First-principles data

We ran r²SCAN0 on Y₁₆CoW₇O₄₈ (space group P1, triclinic) and found that its volume is 12.8 Å³/atom. When Al32C16TeSe7S8 (space group I-4) is calculated with r²SCANh, the computed band gap is 2.30 eV. We ran G0W0 from r²SCAN (with r²SCAN's spin-orbit coupling added) on Pb₃TiO₅ (space group P2₁, monoclinic) and found that its computed least direct gap by G0W0 with spin-orbit coupling is 4.07 eV and its computed excess of the least direct gap over the band gap by G0W0 with spin-orbit coupling is 0.19 eV. When maricite-type AgMnVO₄ is calculated with r²SCAN+U, the shear modulus is 35 GPa and the Young's modulus is 95 GPa.